DFT results

crystal, symmetry, system, theory, remark, E(+/0) - E_VBM [eV], E_CBM - E(+/0) [eV]
rhombohedral tetraaluminium tricarbide, -, "Ti incorporated on the Al sublattice, 6c (0, 0, 0.13)", hybrid DFT (HSE06), further charges may be stable, 2.14, 0.02
rhombohedral YOF, R-3m, interstitial Fe, hybrid DFT (HSE06), further charges may be stable, 5.88, 0.76